Calculated properties

crystal  case  theory  largest F-Ti-O angle [degrees]
gaseous TiF4(OH2)  name: aquatetrafluorotitanium  ωB97X-D3(BJ)  175